First-principles data

## sudburyite (PdSb) (P63/mmc), (11-20) surface, 8.1 Å film
GGA-PBE results
workfunction: 4.7 eV

## (100) TaMo surface (Cmmm), 6.5 Å film
r²SCAN results
workfunction: 3.8 eV

## (100) NbAs surface (I41md), 3.5 Å film
GGA-PBE results
workfunction: 4.8 eV

## PtPd, (100) thin film, about 9 Å thick ({111} on the underlying cubic axes), with Au for the outermost Pd
PW91 results
workfunction: 5.6 eV

## VSSe (P3m1), sheet, 1 layer
LDA results
remark: doubtful
workfunction: 5.7 eV

## (11-20) TaVC surface (P3m1), 6.0 Å film
r²SCAN results
workfunction: 3.5 eV

## (10-10) MgZn2-type CaLi2 surface, 15.9 Å film
r²SCAN results
workfunction: 2.9 eV

## (100) GaBi surface (P4/nmm), 11.7 Å film
GGA-PBE results
workfunction: 4.2 eV

## (010) PtPd3Ni2Si3 surface (Amm2), 10.6 Å film
r²SCAN results
workfunction: 4.7 eV

## (010) CoNiGe2 surface (Pmc21), 11.7 Å film
LDA results
workfunction: 4.5 eV

## AuCu5, (001) thin film, about 13 Å thick ({111} on the underlying cubic axes), with Mg for the outermost Cu
LDA results
workfunction: 3.8 eV

## (100) TaVN2 surface (Imm2), 5.7 Å film
r²SCAN results
workfunction: 4.4 eV

## TaSnSe4 (P2/m), sheet, 4 layers
LDA results
workfunction: 5.5 eV

## (100) T′-phase La2CuO4 surface, 5.9 Å film
GGA-PBEsol results
workfunction: 4.3 eV

## lautite (CuAsS) (Pnma), (001) surface plane, 10.7 Å film
LDA results
workfunction: 5.0 eV

## (001) Ta2NbSi6 surface (C222), 19.8 Å film
GGA-PBE results
workfunction: 4.2 eV